DFT results

compound & system & method & remark & result \\
\hline
reaction of liquid water with Ge(SiH3)(OH)2-H (a cluster model of SiGe) that breaks the Ge-H bond & 3 additional explicit water molecules, pure water, associative mechanism & LC-ωPBE-D3(BJ)/SMD//B3LYP-D4 & this method missed its lab check; ωB97M-V's barriers for Ge and SiGe are far above those from measured etch rates & Gibbs energy barrier at 25 °C (largest rise from the reactants or any minimum reached first) 145.3 kJ/mol; log10 of the Eyring rate per bond in s⁻¹ (25 °C, in pure water) -12.7 \\
Cu_4 cluster on NH2/H-terminated Si(100)-(2×1) (one NH2 and one H per dimer, all NH2 on the same side of the dimer row) & lowest in energy among the flat-lying isomers & r2SCAN+rVV10 & may include a change of the surface itself; an atom lies within the surface & shortest Cu-Cu distance within the cluster 2.35 Å; shortest distance to a surface H atom 1.79 Å; net Hirshfeld spin moment on the cluster 0.0 μB; adhesion energy against the free cluster frozen in this shape (positive if bound) 5.52 eV \\
the aqueous cleavage of the Si-N bond of Si(NHSiH3)3-NH2 (a cluster model of silicon nitride) by H2SO4 & 3 further explicit waters, etchant at 1 mol/L, its parts already together, associative path & PBE0-D3(BJ)/SMD//B3LYP-D4 & this method missed its lab check; in ωB97M-V/SMD it lies below a neighboring minimum, so is no barrier from that side & Gibbs energy of the first transition state relative to the separated reactants (Si-O forms and H transfer, 25 °C) -4.2 kJ/mol \\
a-HfO2 on a-InGa3Zn2O8 & O atom (bonded to 2 Ga at 1.86 to 1.87 Å and 1 Zn at 2.00 Å; 3.6 Å into the amorphous InGa3Zn2O8 from the interface) in a stack & PBEsol ΔSCF on HSE06 geometries & atoms' shifts narrowly missed their lab check; one small model of the interface & core-level O 1s binding-energy shift (relative to the mean line inside the amorphous InGa3Zn2O8) 0.24 eV; initial-state part of the O 1s shift (relative to the mean line inside the amorphous InGa3Zn2O8) 0.22 eV; final-state (screening) part of the O 1s shift (relative to the mean line inside the amorphous InGa3Zn2O8) 0.02 eV \\